[r2SCAN+rVV10] MnAt2 in C2/m, neutral At-site vacancy (VAt), 36-atom cell: mean outward shift of the defect site's first shell of neighbours = 0.312 Å, largest shift of a host atom = 0.328 Å
[r²SCAN] Cu2GeSTe2 in Cm, neutral antisite Cu on the Ge sublattice (CuGe), 30-atom cell: mean outward shift of the defect site's first shell of neighbours = -0.063 Å, largest shift of a host atom = 0.162 Å
[r²SCAN] Y2CS in R-3m, neutral antisite C on the S sublattice (CS), 28-atom cell: mean outward shift of the defect site's first shell of neighbours = -0.140 Å, largest shift of a host atom = 0.143 Å
[r²SCAN] V2Te3 in R-3c, neutral vanadium-site vacancy (v_V), 30-atom cell: mean outward shift of the defect site's first shell of neighbours = -0.035 Å, largest shift of a host atom = 0.094 Å
[r²SCAN] Ba2InGa7 in P-4m2, neutral Ba-site vacancy (VBa), 30-atom cell: mean outward shift of the defect site's first shell of neighbours = -0.059 Å, largest shift of a host atom = 0.116 Å
[r²SCAN] Cs2TaBr6 in Fm-3m, neutral Ta-site vacancy (VTa), 36-atom cell: mean outward shift of the defect site's first shell of neighbours = 0.451 Å, largest shift of a host atom = 0.451 Å
[HSE] MgSnO2 in Fmm2, neutral Sn-site vacancy (VSn) (site 2 of 2), 36-atom cell: mean outward shift of the defect site's first shell of neighbours = 0.263 Å, largest shift of a host atom = 0.294 Å
[r²SCAN] K2Ag2TiSe4 in C222, neutral Se-on-Ag antisite (site 2 of 2), 36-atom cell: mean outward shift of the defect site's first shell of neighbours = 0.193 Å, largest shift of a host atom = 0.356 Å